Calculated properties

| Formula | Symmetry | Case | Method | Remark | Result |
|---|---|---|---|---|---|
| cubic ZrMoZn4 | F-43m, #216 | neutral antisite Zn on the Zr sublattice (ZnZr), 24 atoms per supercell, pure elements as reference | r2SCAN+SOC | - | E_form 2.93 eV |
| (100) tetragonal MgLa2Y surface | I-4m2, #119 | 12.3 Å thick film | HSE06 | - | calculated band gap E_g 0.00 eV |
| hexagonal YPd2Sb | P63/mmc, #194 | - | r2SCAN | - | electronic density of states near the Fermi level (within about 0.2 eV) 0.581 states/eV per atom |
| (110) cubic WMo2Cr surface | F-43m, #216 | 8.7 Å thick film | PBEsol | doubtful | electron work function 4.80 eV |
| trigonal MgCdZnSe3 | P3m1, #156 | substitutional Ga on the Zn site (GaZn) (site 2 of 2), 1 out of 6 | r2SCAN | - | lattice parameter a 4.204 angstrom; unit-cell edge length c 20.55 angstrom; average distance from the dopant site to its 4 nearest neighbors 2.622 angstrom; change in average atomic volume 1.195 % |
| rhombohedral CsCrSe2 | R-3m, #166 | neutral vacant Cs site (VCs), 52-atom simulation cell | r2SCAN | - | mean radial displacement of the defect's first coordination shell (positive outward) -0.084 angstrom; maximum host-atom displacement 0.170 angstrom |
| NbMo2 | Fd-3m | - | r2SCAN | - | heat of formation 0.09 eV atom⁻¹ |
| orthorhombic Zr3MoZn2 | Cmmm, #65 | - | SevenNet-0 (machine-learned potential) | - | bulk modulus 107 GPa |
| (101) tetragonal Lu2Cu2In surface | P4/mbm, #127 | 9.8 Å thick film | AM05 | doubtful: it includes the strain energy of another functional's geometry | surface energy γ 1.63 J/m² |
| cubic CrPt7 | Fm-3m, #225 | - | optB86b-vdW | - | electronic density of states near the Fermi level (within about 0.4 eV) 1.299 states/eV per atom; spin polarization near the Fermi level 24.36 %; largest single-site spin moment (m_max) 2.984 Bohr magnetons |
| Ni2In3 | P-3m1 | Cu substituting for Ni, 1 in 12 | HSE06 | doubtful: it includes the strain energy of another functional's geometry | energy of substitution 0.38 eV |
| HfTa2MoC4 | C2/m | - | PBEsol | - | Debye temperature from elastic constants 592.7 K |